Computed values

1. reaction Rh(MeCp)(chd)* → Rh(chd)* + (MeCp)* on Rh(211) precovered with 7.3 CO per nm², 1.78 nm² cell, chd: 1,3-cyclohexadiene: harmonic transition-state theory on optB88-vdW//rev-vdW-DF2 (remark: the same calculation in rev-vdW-DF2 missed its lab check on clean surfaces' barriers; may be too fast, as any rise to the separated fragments isn't counted) log10 of the forward rate constant in s⁻¹ (200 °C) 3.0, log10 of the forward rate constant in s⁻¹ (300 °C) 4.7, log10 of the forward rate constant in s⁻¹ (400 °C) 5.9, log10 of the reaction probability per collision from the gas (300 °C, if the layer doesn't block it) 0.0
2. reaction Ir(EtCp)(chd)* → Ir(EtCp)* + chd* on Ir(111) precovered with 5.6 NH per nm², 1.61 nm² cell, chd: 1,3-cyclohexadiene: harmonic transition-state theory on RPBE//rev-vdW-DF2 (remark: the layer rearranges into a lower form than its reference; the surface itself rearranges; counts from the reactant's rearranged layer; the top may be too high, as its layer is in a higher form than the reactant's; the search may have missed a lower arrangement of the layer; DFT didn't follow the whole path; may be too fast, as any rise to the separated fragments isn't counted; the reactant is unbound in this method, so this means little) log10 of the forward rate constant in s⁻¹ (200 °C) -13.8, log10 of the forward rate constant in s⁻¹ (300 °C) -9.1, log10 of the forward rate constant in s⁻¹ (400 °C) -5.7
3. N2H4* → NH2NH* + H* on EtCp-precovered Ru(10-15) (1.8 EtCp/nm²), supercell area of 1.69 nm²: harmonic transition-state theory on RPBE//rev-vdW-DF2 log10 of the forward rate constant in s⁻¹ (200 °C) 6.6, log10 of the forward rate constant in s⁻¹ (300 °C) 7.8, log10 of the forward rate constant in s⁻¹ (400 °C) 8.6, log10 of the backward rate constant in s⁻¹ (300 °C, per site at unit coverages) 1.9
4. the reaction CH3CH2I* → CH2CH2I* + H* on Mo(110) precovered with 1.7 C6H6 per nm², 1.75 nm² cell: harmonic transition-state theory on RPBE//rev-vdW-DF2 (remark: the saddle is mainly another motion than the bond's breaking; may be too fast, as any rise to the separated fragments isn't counted; a reactant or product has no intact minimum; further bonds break past the saddle) log10 of the forward rate constant in s⁻¹ (200 °C) 11.6, log10 of the forward rate constant in s⁻¹ (300 °C) 11.8, log10 of the forward rate constant in s⁻¹ (400 °C) 11.9